DFT results

monoclinic ZrO2 (P21/c), Ta on Zr's site, charge 0, spin 1/2, about C1 symmetry, nucleus: Ta with 7 O at 2.01 to 2.23 Å, part of the defect and with the most spin
functional: PBEsol on HSE06 geometries
N↑ − N↓ in the atom's Voronoi cell: 0.477 electrons

MgO, substitutional Ag impurity at the Mg site, charge +1, spin 1, about Oh symmetry, nucleus: Mg with 6 O at 2.08 to 2.13 Å, 3.01 Å from the atom with the most spin, mean of 12 alike
functional: DD-PBE0 on HSE06 geometries
N↑ − N↓ in the atom's Voronoi cell: -0.004 electrons